Simulation summary

Formula	Symmetry	System	observed	Method	Remark	Surface energy σ [J/m2]
rhombohedral Ga$_2$Al$_3$PSb$_4$	R3m	(11-20) slab, 6.4 Å film	-	GGA-PBEsol	-	0.6
orthorhombic TaNbW$_2$Si$_8$	Cmm2	(010) slab, 4.0 Å film	-	GGA-PBEsol	-	2.4
CuPt-ordered GaAlAs$_2$	R3m	(11-20) slab, 8.1 Å film	-	DFT-LDA	doubtful: it includes the strain energy of another functional's geometry	0.8
SrAg2	Imma	(110) surface, 6.2 Å film	-	PBE+D3(BJ)	doubtful: it includes the strain energy of another functional's geometry	1.0
fcc platinum	-	(001) slab, 9.9 Å film	Pt (Fm-3m): mean surface energy 2.28 J/m² (polycrystal)	PBE+SOC	doubtful: it includes the strain energy of another functional's geometry	1.8
wurtzite MgO	P63mc	(10-10) surface, 11.4 Å film	MgO (Fm-3m): mean surface energy 1.04 J/m² (total surface energy, extrapolated to 0 K, heat of solution)	GGA-PBEsol	-	1.4
orthorhombic HfSnS$_4$	Imma	(110) slab, 5.2 Å film	-	GGA-PBE	-	0.3
rhombohedral nickel germanide	R-3m	(11-20) slab, 9.8 Å film	-	SevenNet-0 (machine-learned potential)	-	0.6
InCu3O2	R-3m	(0001) surface, 9.8 Å film	-	GGA-PBE	-	0.1
ThSbTe	P4/nmm	(100) surface, 4.4 Å film	-	GGA-PBEsol	-	0.8
w-boron nitride	P6$_3$mc	(10-10) slab, 6.6 Å film	-	PET-OMat-S (machine-learned potential)	-	-0.6
orthorhombic HfZrTiN$_3$	Imm2	(010) slab, 4.4 Å film	-	PET-OMat-S (machine-learned potential)	-	1.2
rock-salt indium nitride	Fm-3m	(001) slab, 11.8 Å film	-	DFT-LDA	doubtful: it includes the strain energy of another functional's geometry	1.1
LiRuGa2	Fm-3m	(110) surface, 4.3 Å film	-	MACE-MPA-0 (machine-learned potential)	-	0.9
MnP-type nickel monosilicide	Pnma	(001) slab, 10.9 Å film	-	DFT-LDA	-	2.2
orthorhombic SnGeO$_4$	Cmmm	(010) slab, 13.1 Å film	-	DFT-LDA	doubtful: it includes the strain energy of another functional's geometry	1.4
trigonal Mg$_3$O$_2$Se	P-3m1	(11-20) slab, 8.3 Å film	-	SevenNet-l3i5 (machine-learned potential)	-	0.4
HfMoO5	Cm	(010) surface, 3.8 Å film	-	PET-MAD-S 1.6 (machine-learned potential)	-	0.4
rock-salt silver chloride	-	(110) slab, 21.2 Å film	-	r2SCAN meta-GGA	-	0.4
GaAlP2	Pmc21	(110) surface, 10.0 Å film	-	r2SCAN meta-GGA	-	0.9
cubic zinc telluride	-	(110) slab, 4.3 Å film	surface energy 0.56 J/m² ((110) face, fracture energy, fracture experiments)	LDA+U	doubtful: it includes the strain energy of another functional's geometry	0.4
rhombohedral sodium bismuth sulfide	R-3m	(11-20) slab, 8.1 Å film	-	revTPSS	doubtful: it includes the strain energy of another functional's geometry	0.4
CoFe	R-3m	(11-20) surface, 5.0 Å film	-	GGA-PBEsol	-	2.7
orthorhombic cesium triiodide	Pnma	(001) slab, 10.1 Å film	-	DFT-LDA	doubtful: it includes the strain energy of another functional's geometry	0.1